Calculated properties

Q: What does HISS give for Ca2PbSb2 (Immm, orthorhombic) (remark: without LO-TO splitting)?
A: The ω_max(Γ) is 188 cm⁻¹.

Task: estimate the r2SCAN+D3(BJ) result for vanadium pentasulfide (V2S5) (P21/m, monoclinic) ((001) plane strained biaxially by +0.5%).
Answer: volume 20.2 A^3/atom

Q: What does r2SCAN give for sodium ozonide (NaO3) (P21, monoclinic)?
A: The unit cell dimension a is 4.346 angstrom, the unit-cell parameter c is 6.130 angstrom, the ρ_calc is 2.271 g cm⁻³, the average nearest-neighbor distance is 1.598 angstrom and the angle between the a and c axes of the conventional cell is 107.7 deg.

Task: estimate the CHGNet 0.3.0 (machine-learned potential) result for A15 Mo3Sn (Pm-3n) (-3% biaxial strain in the (001) plane, other dimensions held) (remark: without LO-TO splitting).
Answer: ω_max(Γ) 217 cm⁻¹

Q: What does vdW-DF-cx give for BaSr3Ni4Si4 (I4mm, tetragonal) (P = 1 GPa)?
A: The calculated band gap is 0.00 eV.

Q: What does PET-OMAD-S (machine-learned potential) give for HfNb3 (P4/mmm, tetragonal)?
A: The E_f is 0.08 eV per atom.

Task: estimate the HSE06 result for Mg3Zn3S2Te2Se2 (Cm).
Answer: volume 25.6 A^3/atom

Q: What does PBEsol give for Sr3Sc4O9 (R-3m, rhombohedral)?
A: The Debye temperature from elastic constants is 516.6 K.